Formula & Symmetry & System & Method & Remark & Calculated gap at face [eV] \\
\hline
(100)-oriented PdMnO$_4$ surface & C2/m & terminated by 2 O, with MnPd beneath & r²SCAN+U+rVV10 & - & 1.52 \\
Nd3UO6Cl3 & P63/m & (10-10) surface, ending in Cl over Nd & r²SCAN & 4f levels left out & 1.70 \\
C5H9CdClN2S3 & P-1 & (010) surface, ending in S over C, H, H and H & r²SCAN+rVV10 & - & 3.49 \\
(101)-oriented SrVP$_2$O$_8$ surface & C2/m & terminated by 2 O, with 2 O and P beneath & r²SCAN+U & - & 1.40 \\
CaTa2O6 & Pnma & (010) surface, ending in half a plane of CaO2 over O & r²SCAN & - & 3.76 \\
BiScO3 & C2/m & (100) surface, ending in O over Bi & r²SCAN & - & 2.70 \\
(01$\bar{1}$2)-oriented GaInO$_3$ surface & R$\bar{3}$ & O-terminated, with O and In beneath & r²SCAN & - & 2.09 \\
(010)-oriented Ba$_4$P$_2$O surface & Cmce & Ba-terminated, with P beneath & r²SCAN+rVV10 & - & 0.89 \\
(11$\bar{1}$)-oriented RuGaO$_4$ surface & P2$_1$/c & O-terminated, with GaRuO$_2$ beneath & r²SCAN & - & 0.00 \\
MgZnO2 & Pmc21 & (110) surface, ending in MgZnO2 over MgZnO2 & r²SCAN & - & 2.32 \\
(111)-oriented CsC$_2$O$_2$ surface & C2/m & O-terminated, with C beneath & r²SCAN & - & 2.95 \\
(021)-oriented C$_{16}$H$_{12}$N$_2$O$_5$Pb surface & C2/c & terminated by H (out of PbOH$_2$), with H (out of CH), CH (out of C$_2$H$_4$), C (out of C$_2$O), half a plane of C, CH, H, CO (out of C$_2$O), CH$_3$ (out of C$_2$H$_4$), C, CH, C (out of CH), C$_2$N, PbOH (out of PbOH$_2$) and N beneath & r²SCAN+rVV10 & - & 2.19 \\
(10$\bar{1}$0)-oriented TiAlCe$_3$S$_7$ surface & P6$_3$ & S-terminated, with S and Ce beneath & r²SCAN & - & 0.16 \\
(001)-oriented strontium zirconium selenide surface & Pnma & Se-terminated, with Sr beneath & r²SCAN+rVV10 & - & 0.39 \\
(100)-oriented VUCsO$_6$ surface & P2$_1$/c & Cs-terminated, with O beneath & r²SCAN & - & 2.43 \\
(001)-oriented ScBiO$_4$ surface & P2/c & terminated by half a plane of O, with half a plane of O and BiSc beneath & r²SCAN & - & 0.68 \\
(010)-oriented Ta$_2$MnZn$_2$O$_8$ surface & C2/c & terminated by 2 O, with Zn$_2$MnO$_2$ (out of Zn$_2$MnTa$_2$O$_2$), 2 Ta (out of Zn$_2$MnTa$_2$O$_2$) and 4 O beneath & r²SCAN+U & - & 2.42 \\
(100)-oriented InYBa$_2$Se$_5$ surface & Cmc2$_1$ & InYBa2Se5-terminated, with InYBa2Se5 beneath & r²SCAN+rVV10 & - & 1.34 \\
Cs2PdI2Br4 & I4/mmm & (112) surface, ending in Br over I & r²SCAN+rVV10 & - & 0.64 \\
LiIO4 & P21/c & (10-1) surface, ending in half a plane of O over half a plane of O, O, O, I, 2 Li, I, O, O, 2 O, 2 O and O & r²SCAN & - & 2.47 \\
ZnNbO₃F(001) slab & C2/m & top layer O, then O and ZnNbF & r²SCAN & - & 4.16 \\
(100)-oriented InCa$_2$LiGe$_2$ surface & Pnma & LiCa-terminated, with CaIn beneath & r²SCAN & - & 0.00 \\
CaMn(CO3)2 & R-3 & (10-14) surface, ending in O over O and CaMnC2O2 & r²SCAN+U & - & 4.27 \\
(101)-oriented BiInPd$_2$Hf$_2$ surface & I$\bar{4}$2d & terminated by half a plane of Pd, with HfBi, Pd and HfIn beneath & r²SCAN & - & 0.38 \\